Simulation summary

formula & space group & system & method & result \\
\hline
PtZnSn & F-43m & - & DFT-r2SCAN & net magnetic moment μ 0.00 μB per atom \\
Ce(NH2)N & P21 & (20-1) slab & r2SCAN+rVV10 & surface energy σ 0.61 J/m² \\
CaLa4N4H & I4/m & - & r2SCAN+rVV10 & mass per unit volume 6.05 g/cm^3; ΔE vs. competing phases 8 meV per atom; cohesive energy of the solid 5.45 eV per atom; density of states at the Fermi level 0.21 per eV per atom \\
molybdenum dioxydichloride & Cc & - & r2SCAN+D4 & volume 21.2 A^3/atom \\